Computed values

optB88-vdW//rev-vdW-DF2 predicts that an adlayer of cymene on Ru(0001) (1.59 nm² cell, cymene: p-cymene) (remark: not checked against measurements) has an average E<sub>ads</sub> at 0.6 adsorbates/nm², negative for exothermic adsorption of -2.52 eV, an average E<sub>ads</sub> at 1.3 adsorbates/nm², negative for exothermic adsorption of -2.38 eV and an average E<sub>ads</sub> at 1.9 adsorbates/nm², negative for exothermic adsorption of -2.25 eV.